TiB2/GaN(0001) contact / DFT (r2SCAN) / specific interfacial energy: 1.50 J/m²
CrP2/3C-SiC(100) contact / DFT (r2SCAN) / specific interfacial energy: 2.12 J/m²